- IrRh2CoAl4 (R-3m), (10-10) surface, 4.8 Å film: r2SCAN E_vac − E_F 4.64 eV
- LaSnSe (100) surface (P4/nmm, tetragonal), thickness t = 12.5 Å: r2SCAN+SOC E_vac − E_F 3.91 eV
- Ag₂CuSnSe₄ (100) surface (I4̄2m, tetragonal), thickness t = 8.5 Å: r2SCAN+D3(BJ) E_vac − E_F 5.16 eV
- Mg₂ZrTi (110) surface (P4mm, tetragonal), thickness t = 8.4 Å: r2SCAN+D3(BJ) E_vac − E_F 3.54 eV